Calculated properties

Q: What does r2SCAN give for the (111) surface of diamond cubic Si (Fd-3m) (12.6 Å film, hydrogen-capped)?
A: The electron affinity (EA) is 3.70 eV.

Task: estimate the PW91 result for the (11-20) surface plane of alpha-NaFeO2-type SrHfN2 (d_slab = 8.2 Å).
Answer: electron affinity (EA) 1.57 eV

Task: estimate the optB88-vdW result for a two-dimensional structure of Hf2ZrS2Se4 (Cm) (1 monolayer).
Answer: electron affinity (EA) 5.27 eV

Task: estimate the PBE result for the (001) surface plane of titanium dioxide (Pnma) (d_slab = 13.5 Å).
Answer: electron affinity (EA) 3.91 eV
Experiment gives TiO2 (rutile, P42/mnm) an electron affinity of 3.9 eV (approximate).

Task: estimate the revTPSS result for a sheet of Pt4SeS7 (P3m1) (2 layers) (remark: doubtful).
Answer: electron affinity (EA) 4.86 eV

Q: What does r2SCAN give for the (110) surface of ZnO (F-43m) (9.7 Å film)?
A: The electron affinity (EA) is 4.56 eV.
Experiment gives ZnO (P63mc) an electron affinity of 4.2 eV (approximate).

Task: estimate the LDA result for the (100) surface plane of InAlP2 (P-4m2) (d_slab = 14.0 Å).
Answer: electron affinity (EA) 4.53 eV

Task: estimate the PBEsol+D3 result for the (110) surface plane of B3 aluminum phosphide (d_slab = 9.7 Å).
Answer: electron affinity (EA) 4.60 eV

Q: What does PBEsol give for the (11-20) surface plane of InBP2 (P3m1) (d_slab = 3.6 Å)?
A: The electron affinity (EA) is 4.46 eV.

Task: estimate the HSE06 result for a two-dimensional structure of Ga2SeS.
Answer: electron affinity (EA) 3.35 eV

Q: What does HSE06@PBE give for a sheet of rhombohedral Bi2Te3 (R-3m) (2 layers)?
A: The electron affinity (EA) is 4.28 eV.
In the lab, Bi2Te3 (R-3m) shows an electron affinity of 5.2 eV.

Task: estimate the PBE result for the (001) surface of karrooite (MgTi2O5) (Cmcm) (10.1 Å film).
Answer: electron affinity (EA) 3.93 eV

Task: estimate the HSE06@PBE result for a two-dimensional structure of Ge4SSeTe2 (Pm) (2 ML) (remark: doubtful).
Answer: electron affinity (EA) 4.07 eV

Task: estimate the HSE06@PBE result for the (001) surface plane of β-TaNO (P2_1/c) (d_slab = 7.7 Å).
Answer: electron affinity (EA) 4.44 eV

Q: What does PBE give for the (11-20) surface plane of GaAlN2 (P3m1) (d_slab = 7.9 Å)?
A: The electron affinity (EA) is 3.66 eV.

Q: What does LDA give for the (010) surface plane of BiSbSTe2 (Pm) (d_slab = 14.7 Å)?
A: The electron affinity (EA) is 4.58 eV.

Task: estimate the HSE06 result for the (001) surface plane of TiGeO4 (P2_1/c) (d_slab = 9.8 Å).
Answer: electron affinity (EA) 4.21 eV

Q: What does PBE give for the (10-10) surface of wurtzite InN (P63mc) (12.3 Å film)?
A: The electron affinity (EA) is 4.88 eV.
As measured, InN (P63mc) has an electron affinity of 5.7 eV.

Q: What does WC give for a two-dimensional structure of Ge2SSe (P2_1/m) (3 ML)?
A: The electron affinity (EA) is 3.88 eV.

Task: estimate the PBE result for the (100) surface of MnNbO4 (I-4m2) (7.9 Å film).
Answer: electron affinity (EA) 5.67 eV

Q: What does revPBE give for a slab model of the (110) surface of boron nitride (thickness ~8 Å, Al replacing the outermost B atoms)?
A: The electron affinity (EA) is 2.53 eV.

Q: What does SCAN give for a two-dimensional structure of Al4TeSeS2 (remark: doubtful)?
A: The electron affinity (EA) is 3.88 eV.

Task: estimate the HSE06@PBE result for the (010) surface of SnMgO2 (P21/m) (3.5 Å film).
Answer: electron affinity (EA) 2.68 eV

Task: estimate the r2SCAN result for a sheet of C (R-3m) (2 layers).
Answer: electron affinity (EA) 4.31 eV
In experiments on C (graphene, P6/mmm), the electron affinity is 4.6 eV (monolayer).

Task: estimate the r2SCAN result for the (11-20) surface of Al3InAsSb3 (R3m) (4.3 Å film).
Answer: electron affinity (EA) 3.40 eV

Q: What does LDA give for the (100) surface of Li2AgAlN2 (Pmn21) (6.4 Å film) (remark: doubtful: the cells may differ in a second way, such as a distortion that only some of them made, so their differences needn't come from the stated change)?
A: The electron affinity (EA) is 1.84 eV.

Q: What does PBEsol give for the (010) surface plane of Tl3AsSe2S (Cm) (d_slab = 14.4 Å)?
A: The electron affinity (EA) is 3.85 eV.

Q: What does AM05 give for the (010) surface plane of monoclinic gallium(III) sulfide (Cc) (d_slab = 13.1 Å)?
A: The electron affinity (EA) is 4.09 eV.

Task: estimate the PBE result for the (11-20) surface plane of GeSi2C2Sn (P3m1) (d_slab = 7.1 Å).
Answer: electron affinity (EA) 4.20 eV

Q: What does PBEsol give for the (010) surface plane of SrCaZn4P4 (C2/m) (d_slab = 8.0 Å)?
A: The electron affinity (EA) is 2.82 eV.

Q: What does HSEsol give for a slab model of the (11-20) surface of LaCuO2 (thickness t ≈ 8 Å)?
A: The electron affinity (EA) is 1.36 eV.

Task: estimate the PBE+D3(BJ) result for a sheet of BiSbSe2Te (R3m) (3 layers).
Answer: electron affinity (EA) 4.75 eV